[r2SCAN+rVV10] hexafluorobutadiene adsorbed on bare Si(100), with buckled dimers (p(2×2)), coverage 0.85 × 10¹⁴ cm⁻², molecular state: adsorbate-induced shift of the vacuum level = 0.77 eV